{"compound": "C13H10BrN5O8", "space_group": "P1", "method": "r2SCAN+rVV10", "calculated band gap [eV]": 2.1}
{"compound": "orthorhombic Zn2CuSrF8", "space_group": "Cmmm", "method": "r2SCAN+U", "calculated band gap [eV]": 2.6}
{"compound": "monoclinic C11H14N2O6S", "space_group": "P2_1", "method": "HSE06", "calculated band gap [eV]": 4.7}
{"compound": "orthorhombic Cs2SbF5", "space_group": "Cmcm", "method": "r2SCAN", "calculated band gap [eV]": 5.4}
{"compound": "Cs2Pu3Br8", "space_group": "C2/m", "method": "HSE06", "calculated band gap [eV]": 0.4}
{"compound": "hexagonal Fe3LaGe2", "space_group": "P6_3/mmc", "method": "r2SCAN", "calculated band gap [eV]": 0.0}
{"compound": "triclinic Ba9Nb2OCN10", "space_group": "P-1", "method": "HSE06", "calculated band gap [eV]": 2.8}
{"compound": "monoclinic NbCeCa2N4", "space_group": "P2/m", "method": "r2SCAN", "calculated band gap [eV]": 0.0}
{"compound": "BaAgAuBi2", "space_group": "P21/m", "method": "r2SCAN+rVV10", "calculated band gap [eV]": 0.0}
{"compound": "jacutingaite (Pt2HgSe3)", "method": "HSE06", "calculated band gap [eV]": 0.0}
{"compound": "rhombohedral TiGdBa3S6", "space_group": "R-3c", "method": "HSE06", "calculated band gap [eV]": 2.0}
{"compound": "monoclinic CrSrF4", "space_group": "C2/c", "method": "HSE06", "calculated band gap [eV]": 4.4}
{"compound": "orthorhombic LiCs2HSe", "space_group": "Amm2", "method": "r2SCAN+rVV10", "calculated band gap [eV]": 2.6}
{"compound": "monoclinic Rh2Zr3Y2", "space_group": "C2/m", "method": "r2SCAN", "calculated band gap [eV]": 0.0}
{"compound": "hexagonal VTe2", "space_group": "P-6m2", "method": "r2SCAN+rVV10", "calculated band gap [eV]": 0.0}